Simulation summary

With HSE06 hybrid DFT, we obtain for AuSn₂Bi in Cmcm a computed electronic band gap Eg with SOC included of 0.00 eV. With r2SCAN meta-GGA, we obtain for La₅Pd₂Au in I4/mcm a computed electronic band gap Eg with SOC included of 0.00 eV.